DFT results

| Formula | Symmetry | System | Method | Result |
|---|---|---|---|---|
| hexagonal AlC2Nb2Ti | P63/mmc, no. 194 | - | GGA-PBEsol | cell volume per atom 13 Å3/atom |
| orthorhombic Fe5Pd4Ru | Cmmm, no. 65 | -3% (100) biaxial strain | r²SCAN | computed band-gap energy 0.0 eV |
| trigonal CuPd2Sc3 | P-3m1, no. 164 | in the Sc3Au2Cu lattice | HSE06 | computed band-gap energy 0.0 eV |
| tetragonal Al4CuMn | P4/mmm, no. 123 | in the Ti4MnCu lattice | HSE06 | computed band-gap energy 0.0 eV |
| monoclinic Cr5RbS8 | C2/m, no. 12 | - | HSE06 | maximum local spin moment 3.087 μ_B |
| orthorhombic C2N2S | Cmce, no. 64 | - | optPBE-vdW | computed smallest valence-to-conduction band gap at the same k-point 3.778 eV |
| rhombohedral Br3K | R-3m, no. 166 | - | AM05 | computed band-gap energy 2.1 eV |
| trigonal BiGaSe2Te | P3m1, no. 156 | - | rev-vdW-DF2 | D(E) averaged from about 0.2 eV below to about 0.2 eV above E_F 0.098 states/eV per atom |